DFT results

According to HSE, an Si2=N• dangling bond near the Si2N2O/Si(001) interface (0.4 Å into the amorphous Si2N2O from interface 1) (remark: one site in one model; the defect moves or rebonds away from this site; this method missed its lab check) has a +1/0 trap level above the silicon valence band edge of 0.61 eV.
According to TASK, a Si vacancy near the Si3N4/Si(001) interface (9.3 Å into the Si from interface 2, at a site bonded to 4 Si) (remark: one site in one model; a nearby site is lower; a lower state of another sort isn't counted; the defect moves or rebonds away from this site; the same calculation in HSE06 missed its lab check) has a 0/-1 trap level above the silicon valence band edge of 0.54 eV and a -1/-2 trap level above the silicon valence band edge of 0.74 eV.
At the r²SCAN level, oxygen vacancy near the interface of silicon (001) with HfSiO4 (5.7 Å into the amorphous HfSiO4 from interface 2, the lower (001) face of Si against HfSiO4, at a site bonded to 2 Si) (remark: one site in one model; one charge is only metastable; the same calculation in HSE06 missed its lab check) shows a +1/0 trap level above the silicon valence band edge of -1.08 eV.
At the TASK level, an O dangling bond (backed by one Si) near the interface of SiO2 on Si(001) under 1.5% biaxial compression (5.4 Å into the amorphous SiO2 from interface 1) (remark: one site in one model; one charge is only metastable; a nearby site is lower; a lower state of another sort isn't counted; the same calculation in HSE06 missed its lab check) shows a 0/-1 trap level above the silicon valence band edge of -0.71 eV.
According to HISS, dangling bond on a silicon atom with two Si and one O nearest neighbors, in the vicinity of the interface of the Si(001)/SiO2/ZrO2 stack (0.6 Å into the Si from interface 1, the upper (001) face of Si against SiO2) (remark: one site in one model; one charge is only metastable; the same calculation in HSE06 failed its lab check) has a 0/-1 trap level above the silicon valence band edge of 1.69 eV.
According to HISS, an O vacancy near the interface of Hf0.5Zr0.5O2/SiO2 on Si(001) (2.3 Å into the amorphous SiO2 from interface 3, the second interface of SiO2 with Hf0.5Zr0.5O2, at a site bonded to 2 Si) (remark: one site in one model; includes a wider rearrangement of the stack; not converged with the cell's size; the same calculation in HSE06 missed its lab check) has a +2/0 trap level above the silicon valence band edge of 0.20 eV.
According to TASK, a Si vacancy near the interface of Si4O5N2 on Si(001) (1.8 Å into the Si from interface 2, at a site bonded to 4 Si) (remark: one site in one model; includes a wider rearrangement of the stack; not converged with the cell's size; the same calculation in HSE06 missed its lab check) has a 0/-1 trap level above the silicon valence band edge of 0.27 eV.
At the HISS level, interstitial H near the Al2O3/Si(001) interface (0.2 Å into the Si from interface 2, the lower (001) face of Si against Al2O3, bonded to 1 O at charge +1, bonded to 1 Si at charge -1) (remark: one site in one model; a metastable level in HSE06; the same calculation in HSE06 missed its lab check) shows a +1/0 trap level above the silicon valence band edge of 1.05 eV and a 0/-1 trap level above the silicon valence band edge of 0.64 eV.
According to HSE, dangling bond on a silicon atom with two Si and one O nearest neighbors, in the vicinity of the interface of the Si(001)/SiO2/Al2O3 stack (0.5 Å into the Si from interface 4, the lower (001) face of Si against SiO2) (remark: one site in one model; one charge is only metastable; this method failed its lab check) has a 0/-1 trap level above the silicon valence band edge of 1.29 eV, an Ec − E(0/-1), Si of -0.16 eV, a thermodynamic charge-state transition energy (0/-1) measured from the valence band top of amorphous Al2O3 of 4.46 eV, an energy from the 0/-1 transition level up to the amorphous Al2O3 CBM of 0.98 eV, a thermodynamic charge-state transition energy (0/-1) measured from the valence band top of amorphous SiO2 of 4.94 eV and an energy from the 0/-1 transition level up to the amorphous SiO2 CBM of 2.53 eV.
According to r²SCAN, interstitial H near the HfO2/Si(001) interface (6.9 Å into the amorphous HfO2 from interface 2, the lower (001) face of Si against HfO2, bonded to 1 O at charge +1, bonded to 2 Hf at charge -1) (remark: one site in one model; one charge is only metastable; the same calculation in HSE06 missed its lab check) has a +1/-1 trap level above the silicon valence band edge of 0.94 eV.